DFT results

[PBEsol] ZrGeO4 (I41/a), Co substituting for Zr, 25% Co: net spin moment of the cell = 5 μB, largest spin moment on one atom = 3.068 μB
[optB88-vdW] triclinic BiO₄Ta (P1̄, #2), Ir at the Ta position (site 1 of 2), 1 of 4 replaced: net spin moment of the cell = 1.998 μB, largest spin moment on one atom = 0.978 μB
[optB86b-vdW+U] CaMnGe2O7 (C2), V substituting for Ge, 1 in 6: net spin moment of the cell = 9.996 μB, largest spin moment on one atom = 3.815 μB
[PBEsol] rhombohedral GaInO₄Zn (R3m, #160), Sr at the In position, 1 of 4 replaced: net spin moment of the cell = 0.999 μB, largest spin moment on one atom = 0.073 μB